DFT results

Crystal, Case, Method, Remark, Result
"GaP:Si (F-43m, N_Si = 3.9×10²⁰ cm⁻³, 1.56% of P sites)", "periodic neutral impurities, r2SCAN lattice of the undoped host, spin-orbit coupling neglected", LAK on r²SCAN geometries, not checked against measurements, "hole Fermi energy E_v − E_F of the undoped host at equal hole density in the rigid-band approximation 0.132 eV; DOS at the Fermi level in the rigid-band approximation (undoped host, same hole density) 4.5e+21 per eV per cm³"
BP (F-43m) with Be on 6.25% of the B sites (2.7×10²¹ cm⁻³), "periodic array of neutral dopants, at the undoped r2SCAN lattice, no spin-orbit coupling", HSE06 on r²SCAN geometries, not checked against measurements, E_VBM − E_F of the pure host at equal hole concentration with a homogeneous compensating background charge 0.577 eV
"BP:Si (F-43m, N_Si = 6.7×10²⁰ cm⁻³, 1.56% of P sites)", "periodic neutral impurities, r2SCAN lattice of the undoped host, spin-orbit coupling neglected", LAK on r²SCAN geometries, not checked against measurements, E_VBM − E_F of the pure host at equal hole concentration with a homogeneous compensating background charge 0.231 eV
"P-doped ZnTe (F-43m, 6.25% of Te sites substituted, 1.1×10²¹ cm⁻³)", "periodic impurity array (q = 0), undoped r2SCAN+rVV10 latt. params., w/o SOC", LAK on r²SCAN geometries, not checked against measurements, E_V − E_F 0.240 eV; depth of the Fermi level below the CBM 2.317 eV
"AlAs:Mg (F-43m, N_Mg = 6.8×10²⁰ cm⁻³, 3.12% of Al sites)", "periodic neutral impurities, r2SCAN lattice of the undoped host, spin-orbit coupling neglected", TASK on r²SCAN geometries, not checked against measurements, E_V − E_F 0.124 eV; depth of the Fermi level below the CBM 2.551 eV
"Mg-doped BAs (F-43m, 3.12% of B sites substituted, 1.1×10²¹ cm⁻³)", "periodic neutral impurities, r2SCAN lattice of the undoped host, spin-orbit coupling neglected", LAK on r²SCAN geometries, not checked against measurements, "hole Fermi energy E_v − E_F of the undoped host at equal hole density in the rigid-band approximation 0.386 eV; DOS at the Fermi level in the rigid-band approximation (undoped host, same hole density) 4.8e+21 per eV per cm³"
AlAs (F-43m) with C on 1.56% of the As sites (3.4×10²⁰ cm⁻³), "periodic array of neutral dopants, at the undoped r2SCAN lattice, no spin-orbit coupling", DFT-r2SCAN, not checked against measurements, "hole Fermi energy E_v − E_F of the undoped host at equal hole density in the rigid-band approximation 0.090 eV; DOS at the Fermi level in the rigid-band approximation (undoped host, same hole density) 5.6e+21 per eV per cm³"